compound; symmetry; method; result
Mg2NiGe2; #12; DFT (r2SCAN); elastic stiffness C46 8.4 GPa
Y2Co3Ga9; #63; DFT (r2SCAN); "elastic stiffness C44 82.2 GPa; elastic stiffness C55 78.3 GPa; elastic stiffness C66 68.4 GPa"
Sr2Ag3Au2; C2/m; DFT (r2SCAN); "elastic stiffness C11 93.1 GPa; elastic stiffness C12 43.1 GPa; elastic stiffness C13 37.7 GPa; elastic stiffness C22 87.5 GPa; elastic stiffness C23 53.7 GPa; elastic stiffness C33 85.5 GPa"
Ag5BiS4; #59; DFT (r2SCAN); "elastic stiffness C11 65.3 GPa; elastic stiffness C12 29.3 GPa; elastic stiffness C13 37.9 GPa; elastic stiffness C22 49.0 GPa; elastic stiffness C23 24.2 GPa; elastic stiffness C33 36.1 GPa"
MnTa2F12; #2; r2SCAN+U+rVV10; "elastic stiffness C24 0.5 GPa; elastic stiffness C25 0.1 GPa; elastic stiffness C26 0.8 GPa; elastic stiffness C34 0.4 GPa; elastic stiffness C35 -3.5 GPa; elastic stiffness C36 2.3 GPa"
MgCdSi2As4; I-4; DFT (r2SCAN); "elastic stiffness C11 105 GPa; elastic stiffness C12 48.2 GPa; elastic stiffness C13 54.2 GPa; elastic stiffness C33 83.3 GPa; elastic stiffness C44 46.9 GPa; elastic stiffness C66 40.9 GPa"
V5Rh6Ga; #71; DFT (r2SCAN); "elastic stiffness C11 305 GPa; elastic stiffness C12 177 GPa; elastic stiffness C13 173 GPa; elastic stiffness C22 357 GPa; elastic stiffness C23 181 GPa; elastic stiffness C33 329 GPa"
MgPd4Pt2; C2/m; DFT (r2SCAN); "elastic stiffness C44 83.4 GPa; elastic stiffness C55 51.2 GPa; elastic stiffness C66 97.3 GPa; elastic stiffness C15 -21.1 GPa; elastic stiffness C25 5.1 GPa; elastic stiffness C35 21.6 GPa"
Sr2FeHfO6; #123; r2SCAN+U; "elastic stiffness C11 326 GPa; elastic stiffness C12 88.8 GPa; elastic stiffness C13 86.6 GPa; elastic stiffness C33 327 GPa; elastic stiffness C44 92.9 GPa; elastic stiffness C66 92.5 GPa"
NiGeS3; #12; r2SCAN+rVV10; "elastic stiffness C44 22.8 GPa; elastic stiffness C55 6.6 GPa; elastic stiffness C66 9.3 GPa; elastic stiffness C15 2.1 GPa; elastic stiffness C25 -2.2 GPa; elastic stiffness C35 -3.1 GPa"
Sc3MgN; #6; DFT (r2SCAN); elastic stiffness C46 -5.9 GPa
Y4BiAs2Te; #10; r2SCAN+rVV10; "elastic stiffness C11 134 GPa; elastic stiffness C12 35.8 GPa; elastic stiffness C13 50.5 GPa; elastic stiffness C22 134 GPa; elastic stiffness C23 51.5 GPa; elastic stiffness C33 120 GPa"
C16H18S2; #2; r2SCAN+rVV10; "elastic stiffness C11 16.0 GPa; elastic stiffness C12 8.3 GPa; elastic stiffness C13 6.8 GPa; elastic stiffness C22 18.5 GPa; elastic stiffness C23 8.0 GPa; elastic stiffness C33 37.9 GPa"
CaCu4Al; #65; DFT (r2SCAN); "elastic stiffness C11 139 GPa; elastic stiffness C12 58.2 GPa; elastic stiffness C13 77.9 GPa; elastic stiffness C22 157 GPa; elastic stiffness C23 71.2 GPa; elastic stiffness C33 175 GPa"
SmFeB4; #55; DFT (r2SCAN); "elastic stiffness C11 484 GPa; elastic stiffness C12 60.3 GPa; elastic stiffness C13 73.1 GPa; elastic stiffness C22 477 GPa; elastic stiffness C23 80.1 GPa; elastic stiffness C33 335 GPa"
InNbF6; #225; DFT (r2SCAN); "elastic stiffness C11 29.5 GPa; elastic stiffness C12 6.3 GPa; elastic stiffness C44 0.2 GPa"